Task: estimate the HISS result for Zn-on-Hf substitutional defect near the amorphous HfO₂/amorphous InGaZn₄O₇ heterointerface (d = 1.0 Å from interface 2 into a-HfO₂, local coordination 7 × O) (remark: one site in one model; a metastable level in HSE06; involves a charge at which the stack's own anions bond to each other; the same calculation in HSE06 missed its lab check).
Answer: (0/-1) charge transition level above the VBM of amorphous InGaZn₄O₇ 2.84 eV

Task: estimate the hybrid DFT (HSE06) result for carbon substituting for oxygen together with added hydrogen near the amorphous Al₂O₃/amorphous InGaZn₄O₇ interface (0.3 angstroms inside the Al₂O₃ (amorphous) from interface 1) (remark: one site in one model; the passivant doesn't stay bonded at the defect; a nearby site is lower; a lower state of another sort isn't counted; includes a wider rearrangement of the stack; an unsure charge correction; this method missed its lab check).
Answer: (+7/+3) charge transition level above the VBM of amorphous InGaZn₄O₇ 1.94 eV